DFT results

## Pb3Cd2Te5 (R-3m)
MACE-MPA-0 (machine-learned potential) results
elastic constant C44: 18.33 GPa
Poisson's ratio (Hill average): 0.332
longitudinal speed of sound in a polycrystal: 2.867 km/s
transverse speed of sound in a polycrystal: 1.438 km/s
elastic Debye temperature: 150.4 K

## iron(III) antimonate (FeSbO4) (I41md, No. 109)
PET-OMat-S (machine-learned potential) results
elastic constant C44: 92.86 GPa
Poisson's ratio (Hill average): 0.329
longitudinal speed of sound in a polycrystal: 6.763 km/s
transverse speed of sound in a polycrystal: 3.416 km/s
elastic Debye temperature: 505.1 K

## L12 Cu3Al (Pm-3m)
DFT-PBEsol results
elastic constant C44: 96.22 GPa
Poisson's ratio (Hill average): 0.342
longitudinal speed of sound in a polycrystal: 5.422 km/s
transverse speed of sound in a polycrystal: 2.659 km/s
elastic Debye temperature: 388.2 K

## HfMnCoSn (F-43m, No. 216)
BEEF-vdW results
elastic constant C44: 97.95 GPa
Poisson's ratio (Hill average): 0.257
longitudinal speed of sound in a polycrystal: 5.160 km/s
transverse speed of sound in a polycrystal: 2.953 km/s
elastic Debye temperature: 393.7 K

## CoPt7 (Fm-3m)
DFT-PBEsol results
elastic constant C44: 107.7 GPa
largest spin moment on one atom: 2.087 μB
Poisson's ratio (Hill average): 0.352
longitudinal speed of sound in a polycrystal: 4.436 km/s
transverse speed of sound in a polycrystal: 2.118 km/s
elastic Debye temperature: 290.2 K

## FeCu8 (I4/mmm, No. 139)
EAM (force field) results
elastic constant C44: 74.28 GPa
Poisson's ratio (Hill average): 0.354
longitudinal speed of sound in a polycrystal: 4.720 km/s
transverse speed of sound in a polycrystal: 2.245 km/s
elastic Debye temperature: 329.7 K

## L10 NiPd (P4/mmm, No. 123)
EAM (force field) results
elastic constant C44: 79.20 GPa
Poisson's ratio (Hill average): 0.356
longitudinal speed of sound in a polycrystal: 4.601 km/s
transverse speed of sound in a polycrystal: 2.176 km/s
elastic Debye temperature: 309.0 K

## Co9AgSn2 (P-3m1, No. 164)
MACE-MPA-0 (machine-learned potential) results
elastic constant C44: 28.96 GPa
Poisson's ratio (Hill average): 0.418
longitudinal speed of sound in a polycrystal: 4.765 km/s
transverse speed of sound in a polycrystal: 1.785 km/s
elastic Debye temperature: 257.0 K

## Fe7Re6 (R-3m, No. 166)
PET-OMat-S (machine-learned potential) results
elastic constant C44: 113.5 GPa
Poisson's ratio (Hill average): 0.284
longitudinal speed of sound in a polycrystal: 5.271 km/s
transverse speed of sound in a polycrystal: 2.893 km/s
elastic Debye temperature: 414.6 K

## ordered GaTe0.5Se0.5 (P63mc, No. 186)
PET-OMat-S+D3(BJ) (machine-learned potential) results
elastic constant C44: 8.18 GPa
Poisson's ratio (Hill average): 0.255

## Zr5MoCu2 (I4/mmm, No. 139)
MACE-MPA-0 (machine-learned potential) results
elastic constant C44: 29.26 GPa
Poisson's ratio (Hill average): 0.368
longitudinal speed of sound in a polycrystal: 4.325 km/s
transverse speed of sound in a polycrystal: 1.974 km/s
elastic Debye temperature: 247.7 K

## PtPdGeSi (P4mm, No. 99)
MACE-MPA-0 (machine-learned potential) results
elastic constant C44: 56.36 GPa
Poisson's ratio (Hill average): 0.341
longitudinal speed of sound in a polycrystal: 4.427 km/s
transverse speed of sound in a polycrystal: 2.176 km/s
elastic Debye temperature: 293.8 K

## LuSbO4 (I41/amd), on the lattice of LuVO4
PET-MAD-S 1.6+D3(BJ) (machine-learned potential) results
elastic constant C44: 50.28 GPa
Poisson's ratio (Hill average): 0.383
longitudinal speed of sound in a polycrystal: 6.078 km/s
transverse speed of sound in a polycrystal: 2.643 km/s
elastic Debye temperature: 381.6 K

## ordered Cd0.2Hg0.8Te (I-4, No. 82)
vdW-DF2 results
elastic constant C44: 13.82 GPa
Poisson's ratio (Hill average): 0.343
longitudinal speed of sound in a polycrystal: 2.480 km/s
transverse speed of sound in a polycrystal: 1.213 km/s
elastic Debye temperature: 117.9 K

## MgTcF6 (R-3)
PET-MAD-S 1.6 (machine-learned potential) results
elastic constant C44: 33.86 GPa
Poisson's ratio (Hill average): 0.100
longitudinal speed of sound in a polycrystal: 3.700 km/s
transverse speed of sound in a polycrystal: 2.467 km/s
elastic Debye temperature: 344.7 K

## NbRu2Zn (Fm-3m, No. 225), on the lattice of WRu2Zn
DFT-HSE06 results
elastic constant C44: 130.1 GPa
Poisson's ratio (Hill average): 0.328
longitudinal speed of sound in a polycrystal: 6.288 km/s
transverse speed of sound in a polycrystal: 3.185 km/s
elastic Debye temperature: 441.9 K

## MgZrZn (P4/nmm, No. 129)
DFT-PBEsol results
elastic constant C44: 56.51 GPa

## CoRh3P4S4 (R3, No. 146)
PET-OMat-S (machine-learned potential) results
elastic constant C44: 124.8 GPa
Poisson's ratio (Hill average): 0.220
longitudinal speed of sound in a polycrystal: 7.152 km/s
transverse speed of sound in a polycrystal: 4.284 km/s
elastic Debye temperature: 575.4 K

## SrCaLa2CoTe2O12 (R3, No. 146)
MACE-MPA-0 (machine-learned potential) results
elastic constant C44: 45.62 GPa
Poisson's ratio (Hill average): 0.303
longitudinal speed of sound in a polycrystal: 5.385 km/s
transverse speed of sound in a polycrystal: 2.861 km/s
elastic Debye temperature: 402.5 K

## Rh2Cu2Zn (R-3m, No. 166)
PET-OMat-S (machine-learned potential) results
elastic constant C44: 51.77 GPa
Poisson's ratio (Hill average): 0.309
longitudinal speed of sound in a polycrystal: 5.060 km/s
transverse speed of sound in a polycrystal: 2.659 km/s
elastic Debye temperature: 373.5 K

## Sr2NiPd (P63/mmc, No. 194)
MACE-MPA-0 (machine-learned potential) results
elastic constant C44: 8.17 GPa
Poisson's ratio (Hill average): 0.301

## AgZn2GaTe4 (I-42m, No. 121)
SevenNet-0 (machine-learned potential) results
elastic constant C44: 17.07 GPa
Poisson's ratio (Hill average): 0.354
longitudinal speed of sound in a polycrystal: 3.184 km/s
transverse speed of sound in a polycrystal: 1.513 km/s
elastic Debye temperature: 162.0 K

## SrAu3Al2 (P6/mmm, No. 191)
SevenNet-0 (machine-learned potential) results
elastic constant C44: 20.28 GPa
Poisson's ratio (Hill average): 0.406
longitudinal speed of sound in a polycrystal: 3.405 km/s
transverse speed of sound in a polycrystal: 1.356 km/s
elastic Debye temperature: 165.1 K

## AgCuF6 (P312)
PET-MAD-S 1.6 (machine-learned potential) results
elastic constant C44: 20.83 GPa
Poisson's ratio (Hill average): 0.354
longitudinal speed of sound in a polycrystal: 4.470 km/s
transverse speed of sound in a polycrystal: 2.127 km/s
elastic Debye temperature: 310.0 K